Calculated properties

Within DFT (PBEsol), Ba3La3YO9 [R3] is found to have a formation energy of -3.17 eV/atom.
KTe4Y [P4/nbm, no. 125] was studied in MS1, where its formation energy equals -1.04 eV/atom.
Within BEEF-vdW, BaCaZnIn [F-43m] (remark: doubtful: it includes the strain energy of another functional's geometry) is found to have a formation energy of -0.31 eV/atom.
Bi3Hf4Sb5 [Fmm2, no. 42] was studied in PET-MAD-S 1.6 (machine-learned potential), where its formation energy equals -0.28 eV/atom.